First-principles data

crystal; space group; case; functional; remark; result
reactant complex of the gas-phase abstraction Ru(cod)(CO)3 + OH → Ru(cyclo[CH2CH2CHCHCH2CHCHCH])(CO)3 + H2O; -; "doublet; cod: 1,5-cyclooctadiene"; PW6B95-D3(BJ)//ωB97X-D3(BJ); not checked against measurements; enthalpy change from the free reactants at 298 K -137.0 kJ/mol
reconstructed clean m-HfO2(001) surface, subsequently with O exchanged for 2 Br (0.9 per nm²); -; recoil ejection of Br from the surface, outermost Br atom with 1 Br-Hf bond to the surface, 6.005 eV recoil along the outward surface normal, 1.06 nm² cell, 0 K, single trajectory; r2SCAN molecular dynamics; the fragment may still share charge with the slab where its flight was stopped; "local magnetic moment in the atomic spheres of the Br at 14.9 fs 0.00 μ_B; local magnetic moment in the atomic spheres of the Br at 30.66 fs 0.00 μ_B; local magnetic moment in the atomic spheres of the Br at 45.26 fs 0.00 μ_B; local magnetic moment in the atomic spheres of the Br at 63.26 fs 0.00 μ_B; local magnetic moment in the atomic spheres of the Br at 84.26 fs 0.00 μ_B; local magnetic moment in the atomic spheres of the Br at 111.26 fs 0.20 μ_B"
germanium dangling bond with two Ge neighbors and one O neighbor, near the interface between Ge(001) and Al2O3; -; 0.3 Å into the Ge from interface 2, the lower (001) face of Ge against Al2O3, total charge 0, reaction: Ge-H + HF → Ge-F + H2; HISS; "one path at one site in one model; not checked against measurements"; "energy of the transition state with respect to a lone neutral passivated site and a free HF molecule 1.79 eV; reaction energy from isolated reactants to isolated products 0.15 eV"
substitutional N on the O site near the interface of Al2O3 on Al0.25Ga0.75N(0001); -; interface 1 between Al0.25Ga0.75N (Ga face, (0001)) and amorphous Al2O3, 2.8 Å into the Al2O3, 4 Al nearest neighbours; HSE06; "one site in one model; includes a wider rearrangement of the stack; its depth differs with its charge; this method missed its lab check; includes rebonding"; ΔQ = (Σ mi ΔR_i²)^½ between charge states +1 and -1 13.8 amu^½ Å
SiO2/4H-SiC(1-100) stack; -; "C atom (bonded to 1 C at 1.55 Å and 3 Si at 1.89 to 1.94 Å; bonded to the added C; 1.3 Å into the 4H-SiC from the interface) at C on Si's site (charge -1; spin moment 1 μB; 2.3 Å into the 4H-SiC from the interface) in a stack"; PBEsol ΔSCF on HSE06 geometries; "atoms' shifts narrowly missed their lab check; one small model of the interface"; "C 1s core-level shift in the initial-state approximation, with respect to the same atom in the absence of the defect 0.17 eV; final-state component of the C 1s CLS vs. the same atom in the defect-free cell -0.02 eV"
Ti; P6_3/mmc; Ar–vacancy complex; RPBE on rescaled r2SCAN geometries; not checked against measurements; "log10 of the vacancy concentration per host atom required to trap 50% of the Ar at 100 °C -39.5; log10 of the vacancy concentration per host atom required to trap 50% of the Ar at 400 °C -22.7; log10 of the vacancy concentration per host atom required to trap 50% of the Ar at 800 °C -14.9"
Si; -; Te_Si-F_i pair, charge 0, spin 1/2, about C3v symmetry, nucleus: Si with 1 F at 1.72 Å, 3 Si at 2.36 Å and 1 Te at 2.90 Å, 4.5 Å from the atom with the most spin; PBEsol on HSE06 geometries; "the cell is far too small for this state; sensitive to the k-mesh; rough, as it's sensitive to the k-mesh; the isotropic part lacks core polarization"; "Fermi-contact hyperfine coupling a for silicon-29 -32.1 MHz; axial component b of the ²⁹Si hyperfine tensor (A∥ = a + 2b) 0.02 MHz"
4H-SiC; P6_3mc; Ge_Si-S_C pair, at h-C and h-Si lattice sites, total magnetization 0 μB for q = +2 and 1 μB for q = +1; HISS; the pair isn't bound at some charges; "ΔQ in the one-dimensional configuration coordinate diagram (+2/+1) 1.43 amu^½ Å; maximum displacement of any atom between the q = +2 and q = +1 geometries 0.23 Å"
Ag_Mo in the outermost atomic layer of Mo(111); -; -; r2SCAN+rVV10 on rescaled rev-vdW-DF2 geometries; the same calculation in rev-vdW-DF2 missed its lab check on pure metals; "substitution energy E_sub (Ag on the Mo site, elemental solid reference states) -0.12 eV; E_segr from a like site at 5.2 Å depth to this site (negative if exothermic) -2.47 eV"
Si0.5Ge0.5(100) in which the dimer Si carries OH and the dimer Ge carries H, alternating sides along the row; -; "band of the rock of CH3 bonded to Si (the 3rd highest in wavenumber of 3 such; one mode per cell) at the reacting site after the step O-H* + SiMe3(NMe2) → O-SiMe3* + HNMe2, cell area 1.2 nm²"; r2SCAN+rVV10; "one random arrangement of the alloy; the product may have lower forms"; "harmonic wavenumber 688 1/cm; harmonic freq. (deuterated, H → D) 516 1/cm"
OH-terminated α-cristobalite SiO2(101) bearing 4.9 single Si–OH groups per square nanometer; -; "Fe atom (in C5H5FeO3; bonded to 3 C, and to 2 O of the surface) of the adsorbed product of the step O-Fe(C5H5)* + O3 → O-Fe(C5H5O3)* (earlier: FeCp2 binds at O-H and loses Cp as CpH), areal coverage of 0.61 per square nanometer"; r2SCAN ΔSCF on r2SCAN+rVV10 geometries; "not checked against measurements; the product may have lower forms; about the mean of a spin-split line; less sure for a transition metal in a compound"; initial-state part of the Fe 2p3/2 shift (relative to Fe bonded to 10 C in gaseous FeCp2) 1.03 eV
TaP; I41md; free-standing 1.14 nm thick (001) film, 8 atomic layers, unlike faces with the top one Ta-terminated, with 9 F atoms/nm² adsorbed in an ordered layer on the top face, 300 K, current along the more conductive in-plane <100> axis; r2SCAN; not checked against measurements; "ballistic Landauer conductance per unit width at μ − EF = -0.2 eV 8.81 G₀/nm; ballistic Landauer conductance per unit width at μ − EF = -0.1 eV 7.79 G₀/nm; ballistic Landauer conductance per unit width at μ − EF = +0.1 eV 6.34 G₀/nm; ballistic Landauer conductance per unit width at μ − EF = +0.2 eV 4.74 G₀/nm"
the aqueous cleavage of the Si-O bond of Si(C(CH3)3)(CH3)2-OSiH3 (a cluster model of a silylated oxide or low-k film) by H3PO4; -; 3 further explicit waters, etchant at 1 mol/L, direct path with no adduct; r2SCAN-D4/SMD//B3LYP-D4; this method missed its lab check; "Gibbs free energy barrier at 25 °C (largest rise from the reactants or any preceding minimum) 132.3 kJ/mol; log10 of the per-bond transition state theory rate in s⁻¹ at 25 °C in 1 M etchant -10.4"
α-AlF3(01-12), 5c site; -; ligand transfer F* + SiHCl(CH3)2 → H* + SiFCl(CH3)2, which hands H to a top Al atom (originally bonded to 5 F), 1.92 nm² surface cell; ωB97M-V//r2SCAN+rVV10; "not checked against measurements; includes a rearrangement after desorption"; product desorption energy 0.07 eV
gaseous ScCl; -; name: scandium monochloride; binary-encounter-Bethe (BEB) theory on G0W0 levels//ωB97X-D3(BJ); "not checked against measurements; a ground state's spin is unsure; spin-contaminated"; "total electron-impact ionization cross section at 50 eV 8.72 Å²; total electron-impact ionization cross section at 70 eV 8.72 Å²; total electron-impact ionization cross section at 100 eV 8.16 Å²; total electron-impact ionization cross section at 200 eV 6.18 Å²; total electron-impact ionization cross section at 500 eV 3.52 Å²; total electron-impact ionization cross section at 1000 eV 2.10 Å²"
TiSi; Pnma; Fe_Ti center, rich limits from the elemental reference phases or the onset of spontaneous vacancy formation, neglecting secondary compound phases; PBEsol on r2SCAN geometries; not checked against measurements; "heat of solution of bulk iron at the Ti-rich limit 2.21 eV; heat of solution of bulk iron at the Si-rich limit 0.50 eV"